FeTaO4 (iron tantalum oxide) (P2/c) / r²SCAN+U+rVV10 / formation energy: -2.6 eV atom⁻¹
BaGa2O4 (barium gallium oxide) (Imm2) / DFT-r2SCAN / formation energy: -2.4 eV atom⁻¹
InMoO6 (indium molybdenum oxide) (P-1) / r²SCAN+rVV10 / formation energy: -1.6 eV atom⁻¹
Ga2AlB3 (gallium aluminum boride) (Immm) / DFT-r2SCAN / formation energy: 0.2 eV atom⁻¹
Y2Cu2MgS5 (yttrium copper magnesium sulfide) (P21/c) / r²SCAN+rVV10 / formation energy: -1.6 eV atom⁻¹
SrMn2PtTe6 (P1) / DFT-r2SCAN / formation energy: -0.7 eV atom⁻¹
BaAgSb (barium silver antimonide) (P-62m) / r²SCAN+rVV10 / formation energy: -0.8 eV atom⁻¹
HfZr8Os3B12 (hafnium zirconium osmium boride) (Pmm2) / DFT-r2SCAN / formation energy: -0.9 eV atom⁻¹
Sc-Rh-Cu compound ScRhCu2 (Pma2) / DFT-r2SCAN / formation energy: -0.5 eV atom⁻¹
Mn-W-Ga compound Mn2WGa (Fm-3m) / r²SCAN+rVV10 / formation energy: 0.0 eV atom⁻¹
SnRuSi2As5 (Pca21) / r²SCAN+rVV10 / formation energy: -0.2 eV atom⁻¹
AgV2O5 (silver vanadium oxide) (Pna21) / r²SCAN+U / formation energy: -2.0 eV atom⁻¹